Computed values

Task: estimate the ωB97M-V/SMD//B3LYP-D4 result for the second transition state in the aqueous cleavage of the Ge-S bond of Ge(OH)3-SGeH3 (a cluster model of sulfur-passivated germanium) by HF (3 further explicit waters, etchant at 1 mol/L, associative path; at this point: H transfer).
Answer: Wiberg bond order between the central Ge and the leaving S 0.57, intrinsic atomic orbital (IAO) charge on the Ge center 1.64 e and IAO charge on the leaving S -0.28 e